Simulation summary

CaCN2 (space group R-3m), +4.5% shear strain between [0001] and [1-100] by PET-OMAD-S (machine-learned potential) => strain energy per atom 0.663 meV atom⁻¹, tangential stress 0.378 GPa
AlCu (space group R-3m), -3% biaxial (0001) strain at constant perpendicular cell length by MACE-MPA-0 (machine-learned potential) => strain energy per atom 21.13 meV atom⁻¹, mean in-plane normal stress in the tension-positive convention -9.057 GPa
Mg2Zn3S5 (space group R3m), -1.5% biaxial strain in the (0001) plane by PET-MAD-S 1.6+D3(BJ) (machine-learned potential) => strain energy per atom 4.099 meV atom⁻¹, mean in-plane normal stress in the tension-positive convention -2.128 GPa
Tl2TaNbO6 (space group P4/mmm), uniaxial [110] strain of +2% by r2SCAN (remark: doubtful: it includes the strain energy of another functional's geometry) => strain energy per atom 1.112 meV atom⁻¹
Ba3Si4 (space group P42/mnm), under biaxial strain of +1.5% in the (110) plane by PET-MAD-S 1.6+D3(BJ) (machine-learned potential) => strain energy per atom 3.260 meV atom⁻¹, mean in-plane normal stress in the tension-positive convention 1.124 GPa
InAlAsSb (space group Pm), +1.5% uniaxial strain along [100] by PET-MAD-S 1.6 (machine-learned potential) => strain energy per atom 1.329 meV atom⁻¹, uniaxial tensile stress (negative in compression) 1.007 GPa
ZnGeN2 (space group P3m1), +2.25% biaxial strain in the (0001) plane, other dimensions held by PET-OMat-S+D3(BJ) (machine-learned potential) => strain energy per atom 13.13 meV atom⁻¹, mean in-plane normal stress in the tension-positive convention 7.582 GPa
In2GaPSb2 (space group Imm2), shear strain of +3.6% between the [100] and [001] directions by LDA => strain energy per atom 4.223 meV atom⁻¹, tangential stress 1.304 GPa